When the substitutional Al-Ti pair (both on Cu sites) in Cu (space group Fm-3m) (supercell with 108 lattice sites) is calculated with RPBE on rescaled r²SCAN geometries (remark: not checked against measurements; only an order of magnitude, with no vibrational entropy), the equilibrium log₁₀[c_pair/(c_1 c_2)] in dilute solution at 100 °C (c_1 and c_2 for unpaired atoms, all concentrations per host atom) is 1.8 and the equilibrium log₁₀[c_pair/(c_1 c_2)] in dilute solution at 400 °C (c_1 and c_2 for unpaired atoms, all concentrations per host atom) is 1.7.
When the substitutional-interstitial Ti-N pair (Ti on the Al site) in Al (space group Fm-3m) (supercell with 108 lattice sites) is calculated with RPBE on rescaled r²SCAN geometries (remark: not checked against measurements; takes r2SCAN's k-mesh correction, which is too large for this functional; the interaction reaches far, so further shells and periodic images may matter; only an order of magnitude, with no vibrational entropy), the equilibrium log₁₀[c_pair/(c_1 c_2)] in dilute solution at 100 °C (c_1 and c_2 for unpaired atoms, all concentrations per host atom) is 2.9 and the equilibrium log₁₀[c_pair/(c_1 c_2)] in dilute solution at 400 °C (c_1 and c_2 for unpaired atoms, all concentrations per host atom) is 2.1.